DFT results

Co1 Ni1 Si3 V1 (R3m)
functional: DFT (r2SCAN)
cell volume per atom: 13.0 Å³ per atom

Co2 Hf3 Ni2 Si5 (Pmm2), under 8 GPa
functional: DFT (r2SCAN)
N(E) within ~0.4 eV of E_F: 0.535 states/eV per atom

Co1 Cu1 Se4 Sn1 (Imma), in the CuCoSnS4 lattice
functional: DFT (r2SCAN)
B_0: 159 GPa

beta-MoSi2, +1.6% biaxial (10-10) strain at constant perpendicular cell length
functional: DFT (r2SCAN)
calculated band-gap energy: 0.17 eV